First-principles data

| Crystal | Case | Functional | Remark | Reaction energy for chemisorption from the gas, with reaction at the surface (negative = exothermic) [eV] |
|---|---|---|---|---|
| Hf(NMe2)4 adsorbed on bare TiN(111), ending in Ti | coverage 0.68 per nm², reacted: split into HfC8H23N4 (on Ti) and H (on Ti), 2 C-H bonds opened and 1 Hf-H bond formed | vdW-DF2 | the same calculation in r2SCAN+rVV10 missed its lab check; other products may be lower | -5.08 |